| Compound | Case | Functional | Remark | Result |
|---|---|---|---|---|
| amorphous gallium zinc oxide with an atomic Ga:Zn ratio of 2:1 | O atom (bonded to 2 Ga and 2 Zn; to 2 Ga and 1 Zn without the defect; 2.59 Å from the defect) at an O vacancy (charge 0; the missing O was bonded to 2 Ga and 1 Zn; nearest metals Ga at 1.4 Å, Ga at 1.6 Å, Zn at 2.4 Å, Ga at 3.1 Å and Ga at 3.3 Å) | r²SCAN | such values missed their lab check; a learned potential made the glass | ¹⁷O QCC (C_Q) -4.04 MHz; asymmetry parameter η of the electric field gradient tensor 0.29 |
| amorphous In-Ga-Zn oxide (In:Ga:Zn = 10:1:1) | O atom (bonded to 4 In; 3.82 Å from the defect) at an O vacancy (charge 0; the missing O was bonded to 4 In; nearest metals In at 1.8 Å, In at 2.0 Å, In at 2.4 Å, In at 2.7 Å and In at 3.9 Å) | LAK on r2SCAN geometries | such values missed their lab check; a learned potential made the glass | ¹⁷O QCC (C_Q) 1.02 MHz |
| amorphous indium zinc oxide with an atomic In:Zn ratio of 5:1 | O atom (bonded to 4 In; 3.76 Å from the defect) at an O vacancy (charge +2; the missing O was bonded to 1 In and 2 Zn; nearest metals Zn at 2.0 Å, Zn at 2.1 Å, In at 2.3 Å, Zn at 3.2 Å and In at 3.6 Å) | r²SCAN | such values missed their lab check; a learned potential made the glass | ¹⁷O QCC (C_Q) -2.07 MHz; asymmetry parameter η of the electric field gradient tensor 0.78 |
| a-InGaZnO4 (low density, 4.75 g/cc) | O atom (bonded to 1 Ga and 3 Zn; to 1 Ga and 2 Zn without the defect; 3.57 Å from the defect) at an O vacancy with one H 4.1 Å away (charge +1; as H on metal; the missing O was bonded to 2 Ga and 1 Zn; the metals nearest to the vacant site are Zn at 2.0 Å, Ga at 2.5 Å, Ga at 3.3 Å, In at 3.6 Å and In at 3.7 Å) | LAK on r2SCAN geometries | such values missed their lab check; a learned potential made the glass; includes a lasting rearrangement of the glass; the sign means little, as η is near 1 | ¹⁷O QCC (C_Q) 3.52 MHz |
| glassy Ga2O3 | O atom (bonded to 3 Ga; 2.76 Å from the defect) at an O vacancy holding two H (charge 0; as two H on metals; the missing O was bonded to 3 Ga; nearest metals Ga at 1.9 Å, Ga at 2.2 Å, Ga at 2.6 Å, Ga at 2.7 Å and Ga at 2.9 Å) | HSE06 on r2SCAN geometries | such values missed their lab check; a learned potential made the glass | ¹⁷O QCC (C_Q) 5.59 MHz |
| glassy In2O3 | O atom (bonded to 4 In; 3.04 Å from the defect) at an O vacancy holding one H (charge +1; as H on metal; the missing O was bonded to 4 In; nearest metals In at 2.3 Å, In at 2.4 Å, In at 2.5 Å, In at 2.5 Å and In at 3.0 Å) | LAK on r2SCAN geometries | such values missed their lab check; a learned potential made the glass | ¹⁷O QCC (C_Q) 0.58 MHz |
| amorphous mixed oxide of indium, gallium and zinc in the atomic proportions 2:1:3 | O atom (bonded to 3 In and 1 Zn; 3.78 Å from the defect) at interstitial H (charge -1; as a hydroxyl; nearest metals Zn at 2.3 Å, Zn at 2.3 Å, Zn at 2.5 Å, Zn at 2.6 Å and Zn at 2.8 Å) | HSE06 on r2SCAN geometries | such values missed their lab check; a learned potential made the glass; metals trap two of the electrons, and in HSE06 such forms are almost never as stable as charge +1; includes a lasting rearrangement of the glass | ¹⁷O QCC (C_Q) -2.36 MHz |
| amorphous In-Ga-Zn oxide (In:Ga:Zn = 1:4:1) | O atom (bonded to 3 Ga; 3.45 Å from the defect) at interstitial H (charge +1; as a hydroxyl; nearest metals Ga at 2.3 Å, Zn at 2.4 Å, Zn at 2.4 Å, Ga at 2.7 Å and Ga at 3.0 Å) | LAK on r2SCAN geometries | such values missed their lab check; a learned potential made the glass | ¹⁷O QCC (C_Q) 5.25 MHz |